Calculated properties

With AMSET without the carriers' screening of phonons (r²SCAN's bands fitted to HSE06's, with spin-orbit coupling), we obtain for cesium iridium sulfide (CsIr₅S₈) in C2/m (temperature: 600, bands: hse06, carriers: holes, doping: 19) an AMSET hole drift mobility at T = 600 K of 3 cm2/V·s, an AMSET hole mobility along the second-best axis at 600 K of 4 cm2/V·s, a Fröhlich scattering fraction for holes in the impurity-free crystal at 600 K of 97 %, an inverse hole lifetime due to polar phonons in the impurity-free crystal at 600 K of 180.1 per ps, an AMSET carrier mobility at a p-type doping level of 10¹⁹ cm⁻³ and T = 600 K of 3 cm2/V·s and a p-type conductivity at p = 10¹⁹ cm⁻³ and 600 K (AMSET) of 5 S/cm.